Task: estimate the hybrid DFT (HSE06) result for the Zr_La–V_O pair in hexagonal lanthanum oxide (charge state 0, total spin 1/2, O site with CN = 4 (avg. O–La 2.39 Å), point group ≈ Cs) (remark: this charge is never the stable one).
Answer: total net spin on lanthanum atoms 0.50 electrons, total net spin on oxygen atoms 0.37 electrons and total net spin on zirconium atoms 0.12 electrons